First-principles data

TPSS run on K2AlInSb2 (potassium aluminum indium antimonide) (space group P21/m), 4/4 SL (remark: doubtful: it includes the strain energy of another functional's geometry) finished: formation energy per atom = -0.31 eV per atom